First-principles data

We ran HSE06+SOC on the Al₀.₅₆₂₅Ga₀.₄₃₇₅As₀.₈₇₅P₀.₁₂₅–InGaP (62.5% In) heterointerface, (001) orientation, at the in-plane lattice constant of GaAs and found that its CBM of In₀.₆₂₅Ga₀.₃₇₅P relative to Al₀.₅₆₂₅Ga₀.₄₃₇₅As₀.₈₇₅P₀.₁₂₅ is -0.283 eV, its VBM of Al₀.₅₆₂₅Ga₀.₄₃₇₅As₀.₈₇₅P₀.₁₂₅ relative to In₀.₆₂₅Ga₀.₃₇₅P is 0.091 eV, its calculated band gap E_g of Al₀.₅₆₂₅Ga₀.₄₃₇₅As₀.₈₇₅P₀.₁₂₅ is 1.937 eV and its calculated band gap E_g of In₀.₆₂₅Ga₀.₃₇₅P is 1.745 eV. We ran a dielectric-dependent hybrid+SOC on the BaTiO₃–K₀.₅Ag₀.₅NbO₃ heterointerface, (001) orientation, at the in-plane lattice constant of BaTiO₃ (remark: this method failed a lab check: barrier for electrons) and found that its CBM of K₀.₅Ag₀.₅NbO₃ relative to BaTiO₃ is -0.360 eV. When the LaScO₃–PbHf₀.₂₅Ti₀.₇₅O₃ heterointerface, (001) orientation, at the in-plane lattice constant of LaScO₃ is calculated with a dielectric-dependent hybrid+SOC (remark: this method failed a lab check: barrier for electrons), the CBM of PbHf₀.₂₅Ti₀.₇₅O₃ relative to LaScO₃ is -2.735 eV. When the AlGaP (81.25% Al)–GaAsP (93.75% P) heterointerface, (001) orientation, at the in-plane lattice constant of GaP is calculated with HSE06+SOC, the CBM of GaAs₀.₀₆₂₅P₀.₉₃₇₅ relative to Al₀.₈₁₂₅Ga₀.₁₈₇₅P is 0.490 eV, the VBM of Al₀.₈₁₂₅Ga₀.₁₈₇₅P relative to GaAs₀.₀₆₂₅P₀.₉₃₇₅ is -0.544 eV, the calculated band gap E_g of Al₀.₈₁₂₅Ga₀.₁₈₇₅P is 2.208 eV and the calculated band gap E_g of GaAs₀.₀₆₂₅P₀.₉₃₇₅ is 2.154 eV. We ran HSE06+SOC on the ZnSeTe (12.5% Te)–MgSSe (50% Se) heterointerface, (001) orientation, at the in-plane lattice constant of ZnSe and found that its CBM of MgS₀.₅Se₀.₅ relative to ZnSe₀.₈₇₅Te₀.₁₂₅ is 0.437 eV, its VBM of ZnSe₀.₈₇₅Te₀.₁₂₅ relative to MgS₀.₅Se₀.₅ is 1.293 eV, its calculated band gap E_g of ZnSe₀.₈₇₅Te₀.₁₂₅ is 2.071 eV and its calculated band gap E_g of MgS₀.₅Se₀.₅ is 3.801 eV. When the GaAsP (62.5% P)–ZnCdS (81.25% Zn) heterointerface, (110) orientation, at the in-plane lattice constant of Al₀.₄₃₇₅Ga₀.₅₆₂₅P is calculated with HSE06+SOC (remark: this method failed a lab check: barrier for electrons), the CBM of Zn₀.₈₁₂₅Cd₀.₁₈₇₅S relative to GaAs₀.₃₇₅P₀.₆₂₅ is -0.184 eV. We ran HSE06+SOC on In0.5Ga0.5As/In0.875Al0.125As on InP(110) and found that its CBM of In₀.₈₇₅Al₀.₁₂₅As relative to In₀.₅Ga₀.₅As is 0.064 eV, its VBM of In₀.₅Ga₀.₅As relative to In₀.₈₇₅Al₀.₁₂₅As is -0.082 eV, its calculated band gap E_g of In₀.₅Ga₀.₅As is 0.644 eV and its calculated band gap E_g of In₀.₈₇₅Al₀.₁₂₅As is 0.625 eV. We ran a dielectric-dependent hybrid+SOC on β-Al0.5Ga1.5O3/β-Al1.25Ga0.75O3 on β-Al1.25Ga0.75O3(−201) and found that its CBM of β-Al₁.₂₅Ga₀.₇₅O₃ relative to β-Al₀.₅Ga₁.₅O₃ is 0.748 eV, its calculated band gap E_g of β-Al₀.₅Ga₁.₅O₃ is 5.701 eV and its calculated band gap E_g of β-Al₁.₂₅Ga₀.₇₅O₃ is 6.704 eV. We ran a dielectric-dependent hybrid+SOC on the SrHfO₃–BaSnO₃ heterointerface, (001) orientation, at the in-plane lattice constant of SrHfO₃ (remark: this method failed a lab check: barrier for electrons) and found that its CBM of BaSnO₃ relative to SrHfO₃ is -3.248 eV. When In0.0625Al0.1875Ga0.75As/GaAs on GaAs(110) is calculated with HSE06+SOC, the CBM of GaAs relative to In₀.₀₆₂₅Al₀.₁₈₇₅Ga₀.₇₅As is -0.092 eV, the VBM of In₀.₀₆₂₅Al₀.₁₈₇₅Ga₀.₇₅As relative to GaAs is -0.073 eV, the calculated band gap E_g of In₀.₀₆₂₅Al₀.₁₈₇₅Ga₀.₇₅As is 1.469 eV and the calculated band gap E_g of GaAs is 1.304 eV. When In0.1875Al0.8125As/AlAs0.8125Sb0.1875 on In0.75Al0.25P(001) is calculated with HSE06+SOC, the CBM of AlAs₀.₈₁₂₅Sb₀.₁₈₇₅ relative to In₀.₁₈₇₅Al₀.₈₁₂₅As is -0.107 eV, the VBM of In₀.₁₈₇₅Al₀.₈₁₂₅As relative to AlAs₀.₈₁₂₅Sb₀.₁₈₇₅ is -0.187 eV, the calculated band gap E_g of In₀.₁₈₇₅Al₀.₈₁₂₅As is 1.918 eV and the calculated band gap E_g of AlAs₀.₈₁₂₅Sb₀.₁₈₇₅ is 1.624 eV. We ran HSE06+SOC on the Zn₀.₆₂₅Mg₀.₃₇₅Se₀.₆₈₇₅Te₀.₃₁₂₅–CdS heterointerface, (110) orientation, at the in-plane lattice constant of InP and found that its CBM of CdS relative to Zn₀.₆₂₅Mg₀.₃₇₅Se₀.₆₈₇₅Te₀.₃₁₂₅ is -0.830 eV, its VBM of Zn₀.₆₂₅Mg₀.₃₇₅Se₀.₆₈₇₅Te₀.₃₁₂₅ relative to CdS is 0.749 eV, its calculated band gap E_g of Zn₀.₆₂₅Mg₀.₃₇₅Se₀.₆₈₇₅Te₀.₃₁₂₅ is 2.168 eV and its calculated band gap E_g of CdS is 2.087 eV. When the KTaO₃–AgTa₀.₂₅Sb₀.₇₅O₃ heterointerface, (001) orientation, at the in-plane lattice constant of KTaO₃ is calculated with a dielectric-dependent hybrid+SOC (remark: this method failed a lab check: barrier for electrons), the CBM of AgTa₀.₂₅Sb₀.₇₅O₃ relative to KTaO₃ is -1.141 eV. When the SiGe (21.875% Ge)–SiSn (3.125% Sn) heterointerface, (001) orientation, at the in-plane lattice constant of Si₀.₇₅Ge₀.₂₅ is calculated with HSE06+SOC, the CBM of Si₀.₉₆₈₇₅Sn₀.₀₃₁₂₅ relative to Si₀.₇₈₁₂₅Ge₀.₂₁₈₇₅ is -0.111 eV, the VBM of Si₀.₇₈₁₂₅Ge₀.₂₁₈₇₅ relative to Si₀.₉₆₈₇₅Sn₀.₀₃₁₂₅ is 0.070 eV, the calculated band gap E_g of Si₀.₇₈₁₂₅Ge₀.₂₁₈₇₅ is 1.023 eV and the calculated band gap E_g of Si₀.₉₆₈₇₅Sn₀.₀₃₁₂₅ is 0.982 eV. We ran HSE06+SOC on Si0.8125Ge0.1875/Si0.6875Ge0.3125 on Si(001) and found that its CBM of Si₀.₆₈₇₅Ge₀.₃₁₂₅ relative to Si₀.₈₁₂₅Ge₀.₁₈₇₅ is 0.045 eV, its VBM of Si₀.₈₁₂₅Ge₀.₁₈₇₅ relative to Si₀.₆₈₇₅Ge₀.₃₁₂₅ is -0.130 eV, its calculated band gap E_g of Si₀.₈₁₂₅Ge₀.₁₈₇₅ is 0.980 eV and its calculated band gap E_g of Si₀.₆₈₇₅Ge₀.₃₁₂₅ is 0.896 eV. We ran a dielectric-dependent hybrid+SOC on the K₀.₅Na₀.₅NbO₃–LaScO₃ heterointerface, (001) orientation, at the in-plane lattice constant of K₀.₅Na₀.₅NbO₃ (remark: this method failed a lab check: barrier for electrons) and found that its CBM of LaScO₃ relative to K₀.₅Na₀.₅NbO₃ is 3.186 eV.